First-principles data

Within HSE06, In7Zn2 [P-31m, #162] (in the unit cell of In7Pb2) is found to have a theoretical energy gap of 0.0 eV.